DFT results

Compound  Symmetry  Theory  Result
K2Mg2SeS2  C2/m  r2SCAN+rVV10 shifted to the HSE06 gap  refractive index at 589 nm at 26° to the c axis 1.96; refractive index n along [010] at λ = 589 nm 1.97; n(589 nm) at 60° from the a axis 2.03
SbAs  R-3m  r2SCAN+rVV10  minimum Sb–As interatomic distance 2.71 Å
Rh3Sr3P  C2/m  r2SCAN  ħω_p 2.06 eV; root-mean-square Fermi velocity 2.88 ×10⁵ m/s; product of electrical resistivity ρ and carrier mean free path λ 36.0 ×10⁻¹⁶ Ω m²; smallest principal plasma frequency 1.84 eV; highest plasma frequency ωp in any direction 2.43 eV; figure of merit ρλ along the optimal transport axis 28.1 ×10⁻¹⁶ Ω m²
BiCaBa  I4/mmm  r2SCAN+rVV10  average volume of barium atoms by Bader partitioning 33.2 Å³; average volume of calcium atoms by Bader partitioning 18.6 Å³; average volume of bismuth atoms by Bader partitioning 59.4 Å³